Q: What does r²SCAN+rVV10 give for 4-atom Ta cluster on the Rh(111) surface (lowest form found, unreacted with the surface) (remark: this method missed its lab check; the slab's magnetism may be an artefact)?
A: The binding energy per atom relative to isolated adatoms (positive = bound) is -0.24 eV, the energy cost of splitting off one atom as an isolated adatom is -0.09 eV, the formation energy per atom relative to the bulk metal is 0.46 eV, the cohesive energy per atom of the adsorbed cluster, including its bonding to the surface, vs. free atoms (positive = bound) is 7.85 eV and the reaction energy for dissociation into adsorbed fragments of 2 and 2 atoms is -0.10 eV.

Q: What does rev-vdW-DF2 give for SiH3N(CH3)2 adsorbed on the Si-terminated (111) face of C54-type TiSi2 after preadsorption of 10.3 Cl atoms per nm² (1.36 nm² cell) (remark: this method missed its lab check on clean surfaces; the surface itself rearranges; the layer rearranges into a lower form than its reference; it may split as it lands; an adsorbed state may be short-lived; the layer has a lower arrangement that the search missed; may include a further rebuilding of the surface; it binds differently on the clean surface)?
A: The adsorption energy relative to that on the clean surface (positive = destabilized) is 0.53 eV.

Q: What does HSE give for a S_O-v_Ga pair in β-Ga2O3 (C2/m) (on the Ga site with 4 O neighbours at a mean 1.84 Å and the O site with 4 Ga neighbours at a mean 2.01 Å, net spin 1 μB at charge +2 and 0 μB at charge +1, in a metastable form at charge +2 and +1) (remark: it has rearranged away from the named sites; one charge is never the lowest (negative U); the same atoms are lower as another defect; such values missed their lab check)?
A: The PL FWHM (0 K, electron capture, initial charge +2) is 0.58 eV.

Q: What does ωB97M-V/SMD//B3LYP-D4 give for the fourth transition state in the aqueous cleavage of the Si-Si bond of SiF3-SiF3 (a cluster model of silicon) by F⁻ (3 further explicit waters, etchant at 1 mol/L, associative path; at this point: H transfer)?
A: The IAO partial charge of the central Si is 2.07 e and the partial charge on the leaving silicon from intrinsic atomic orbital analysis is 1.09 e.

Task: estimate the DD-PBE0 on HSE06 geometries result for an Al_Hf-Cu_i pair in monoclinic HfO2 (charge -1, spin 1/2, about C1 symmetry, nucleus: Cu with 2 O at 1.92 to 1.95 Å, 1 Al at 2.53 Å and 3 Hf at 2.60 to 2.84 Å, part of the defect and with the most spin) (remark: not checked against measurements; this charge is never the stable one).
Answer: CQ(⁶³Cu) -46.4 MHz

Task: estimate the HSE06 at r²SCAN's lattice result for a Sc_Si-O_i pair in 4H-SiC (P63mc) (4H polytype, charge -1, Cs symmetry, local vibrational mode: the highest of 3, an asymmetric C-O-Si stretch).
Answer: harmonic vibrational frequency 1257 cm⁻¹

Task: estimate the r²SCAN+rVV10 result for the reaction H2Se(g) → SeH* + H* (dissociative adsorption; SeH goes to the Al atom and H to the As atom) at two bonded surface atoms (bare Al and bare As) on clean AlAs(110) surface (1.36 nm² cell) (remark: not checked against measurements).
Answer: adsorption energy E_ads of the reactant (negative = exothermic) -1.09 eV and reaction energy ΔEr with respect to the isolated reactants -1.38 eV

Task: estimate the PBEsol ΔSCF on r²SCAN+rVV10 geometries result for a surface Zn atom (bonded to 3 F and O, and to Cl of the adsorbate; 1.3 Å below the adsorbate-free surface's top heavy atom) beside reacted AlMe2Cl (split into C2H6Al (on F, O and Zn) and Cl (on Zn)) on fluorinated ZnO(10-10) surface of wurtzite, 11.9 F per nm² (coverage 0.75 per nm²) (remark: its lab check passed, but had no case like this; the surface is metastable, as it has a lower form; other products may be lower).
Answer: EB(Zn 2p3/2) − EB(substrate Zn 2p3/2) 0.52 eV

Task: estimate the LAK ΔSCF on r²SCAN geometries result for an added O atom (bonded to 3 W at 2.03 to 2.08 Å; 1.3 Å outside the electrode's outer plane) at interstitial O (1.3 Å outside the electrode's outer plane) in a stack of a-HfO2 between two W(110) contacts (6.2 extra O/nm²) (remark: atoms' shifts narrowly missed their lab check; one small model of the interface; the stack has a lower, rebuilt form; includes a wider rearrangement of the stack; the shift's zero is unsure by a few tenths of an eV).
Answer: O 1s XPS chemical shift from the mean binding energy 3–5.5 Å from the metal electrode in defect-free amorphous HfO2 -0.66 eV

Q: What does GGA-PBEsol give for an isolated Ru adatom on Cu(111) with 0.25 ML of Ru substituted into the surface layer (remark: functionals disagree on its spin; the added element's arrangement is assumed)?
A: The d_min(adatom–Cu) at the saddle point of the lowest-energy hopping path is 2.27 angstrom, the adatom height at the transition state of the easiest hop, relative to the clean surface's outermost atom is 1.38 angstrom, the Bader charge at the saddle point of the lowest-barrier hop is 0.00 e and the abs(μ_spin) on the adatom (Hirshfeld, easiest-hop saddle) is 0.91 μB.

Q: What does ωB97M-V//ωB97X-D3(BJ) give for the gas-phase dissociative ionization e⁻ + W(CO)5(PMe3) → W(CO)4(PMe3) + CO⁺ + 2 e⁻ (remark: not checked against measurements)?
A: The thermochemical threshold at 0 K is 16.15 eV.

Task: estimate the ωB97X-D3(BJ) result for gas-phase Ir(acac)(CO)2 + CH3SH → Ir(CH3S)(CO)2 + Hacac (Hacac: acetylacetone (enol), acac: acetylacetonate).
Answer: entropy of the singlet transition state relative to the separated reactants at 298 K and 1 bar -159.9 J/(mol K) and zero-point energy correction to the activation enthalpy from separated reactants (singlet pathway) -5.0 kJ/mol

Task: estimate the RPBE on r²SCAN geometries result for silicon diffusion via vacancies in cubic NbC (Fm-3m) (on C's site, paired with a vacancy of C) (remark: not checked against measurements; the ideal crystal is unstable in this method).
Answer: binding energy of the solute–vacancy pair (positive values mean binding) -0.02 eV

Q: What does HSE06 on r²SCAN geometries give for an O atom (bonded to 4 Ga; 2.78 Å from the defect) at an O vacancy holding one H (charge +1; as H on metal; the missing O was bonded to 3 Ga; nearest metals Ga at 1.7 Å, Ga at 2.3 Å, Ga at 2.5 Å, Ga at 2.9 Å and Ga at 3.3 Å) in amorphous GaZnO_x (Ga/Zn = 5/1) (remark: such values missed their lab check; a learned potential made the glass)?
A: The ¹⁷O quadrupolar coupling constant C_Q is -2.52 MHz.

Q: What does ωB97X-D3(BJ) give for the ligand redistribution Si(CH3)3(OCH3)(g) + Al(CH3)3(g) → Si(CH3)4(g) + Al(CH3O)(CH3)2(g)?
A: The entropy of the singlet transition state relative to the separated reactants at 298 K and 1 bar is -211.7 J/(mol K) and the zero-point energy correction to the activation enthalpy from separated reactants (singlet pathway) is 12.0 kJ/mol.

Task: estimate the harmonic transition-state theory on r²SCAN+rVV10//rev-vdW-DF2 result for the reaction Ni(CO)4* → Ni(CO)3* + CO* on the Al/Ni termination of NiAl(110) precovered by H at 10.7 per nm² (0.94 nm² cell) (remark: the same calculation in rev-vdW-DF2 missed its lab check on clean surfaces' barriers; the saddle has no imaginary mode on a rigid slab; the layer rearranges into a higher form than its reference, and a lower one may exist; any barrier to entering the layer is left out; may be too fast, as any rise to the separated fragments isn't counted).
Answer: log₁₀ of the reaction probability per gas-surface collision at 300 °C, without blocking by the layer -0.9